{"formula": "[In(C₂H₄N₄)(OH)(H₂O)₄]2+ (solvent: water)", "case": "octahedral, singlet, ligand bound by 1 ring N, protonated at ring N; ligand, in any protonation state: 3-amino-1,2,4-triazole", "xc": "ωB97M-V/SMD//B3LYP-D4 with no outer waters", "In–ligand Wiberg bond order (ring N donor)": 0.41, "In–OH Wiberg bond index": 0.57, "minimum indium–water Wiberg bond index": 0.28, "largest In–water Wiberg bond order": 0.29}
{"formula": "[In(C₃H₄N₂)₂(H₂O)₄]³⁺ complex in water", "case": "octahedral, singlet, ligand bound by 2 ring N, protonated at ring N ×2; ligand, in any protonation state: imidazole", "xc": "ωB97M-V/SMD//B3LYP-D4 with no outer waters", "In–ligand Wiberg bond order (ring N donor)": 0.45, "minimum indium–water Wiberg bond index": 0.28, "largest In–water Wiberg bond order": 0.29}